Task: estimate the r²SCANh result for Zn2Ta2O7 (C2/m) (no spin).
Answer: computed bandgap 4.88 eV

Q: What does r²SCANh give for B₈O₂₃Sb₈SeSr₂₄ (Amm2)?
A: The computed bandgap is 2.97 eV.